Simulation summary

Compound & Symmetry & Theory & Remark & Formation energy from the elements [eV per atom] & expt. \\
\hline
In3Ag2Y2 & C2/m & DFT-LDA & doubtful: it includes the strain energy of another functional's geometry & -0.39 & - \\
A15 AuV3 & - & r2SCAN meta-GGA & - & -0.07 & - \\
GeTl2S4 & C2/m & DFT (PBEsol) & - & -0.12 & - \\
AlAu2Cu5 & I4/mmm & r2SCAN+SOC & - & -0.12 & - \\
Y6P2SbAs3 & Cm & BEEF-vdW & doubtful: it includes the strain energy of another functional's geometry & -1.49 & - \\
InGeS3 & P-31m & r2SCAN+D3(BJ) & - & -0.63 & - \\
Hf4InGe & Cmmm & PET-MAD-S 1.6 (machine-learned potential) & - & -0.26 & - \\
SnTi3 & Pm-3m & DFT (PBEsol) & - & -0.32 & - \\
magnesium metastannate & R32 & DFT-LDA & doubtful: it includes the strain energy of another functional's geometry & -2.43 & - \\
Cd2Cu2Ba2S5 & C2/m & PBEsol+D3(BJ) & - & -1.24 & - \\
La2S2Te & I4/mmm & MACE-MPA-0 (machine-learned potential) & - & -1.85 & - \\
InAg7 & Fm-3m & vdW-DF-C09 & - & -0.03 & - \\
PtTiO4 & P2/m & rev-vdW-DF2 & - & -1.94 & - \\
Ir8Mo & I4/mmm & MS0 & doubtful: it includes the strain energy of another functional's geometry & -0.14 & - \\
Al3GaInSb5 & Cm & PET-OMat-S+D3(BJ) (machine-learned potential) & - & -0.05 & - \\
Al2CrTi3C2 & P3m1 & SevenNet-0 (machine-learned potential) & - & -0.65 & - \\
potassium cyanide & Pmmn & HSE06 hybrid DFT & - & -0.30 & KCN (Fm-3m): formation enthalpy -26.9 kcal/mol (298 K) \\
LiNaTa2Se6 & Amm2 & LAK & doubtful: it includes the strain energy of another functional's geometry & -0.84 & - \\
Sn3Nb2S10 & C2/m & optB88-vdW & doubtful: it includes the strain energy of another functional's geometry & -0.73 & - \\
SnInCu & F-43m & DFT-LDA & - & -0.05 & - \\
Cu2Ni3Co & P-3m1 & optB88-vdW & doubtful: it includes the strain energy of another functional's geometry & 0.05 & - \\
Ni2RuV2Si4 & P3m1 & DFT (PBEsol) & - & -0.19 & - \\
AgSn & Pm-3m & revTPSS & - & 0.02 & - \\
CdPtSn & F-43m & r2SCAN+rVV10 & - & -0.45 & - \\
IrAsO4 & C2/c & optB88-vdW & doubtful: it includes the strain energy of another functional's geometry & -1.03 & - \\
NiBaSe3 & P6_3/mmc & DFT (PBEsol) & - & -0.90 & - \\
Ni7PtCuMn3 & Pmmm & r2SCAN meta-GGA & doubtful: it includes the strain energy of another functional's geometry & -0.23 & - \\
Nb2Co4Al3 & P-3m1 & SevenNet-l3i5 (machine-learned potential) & - & -0.46 & - \\
NbTiBa2O6 & P4/mmm & r2SCAN+rVV10 & doubtful: it includes the strain energy of another functional's geometry & -3.34 & - \\
Al2MgTe4 & Ama2 & DFT (PBEsol) & - & -0.49 & - \\
Zn5Mg3S6Te2 & P3m1 & vdW-DF2 & doubtful: it includes the strain energy of another functional's geometry & -1.07 & - \\
Al8Pt3NiRu4 & I4/mmm & PET-OMat-S (machine-learned potential) & - & -0.87 & - \\